Simulation summary

Task: estimate the r2SCAN result for MgAl2SnAs4 (No. 121).
Answer: mean electron mass 0.35 electron masses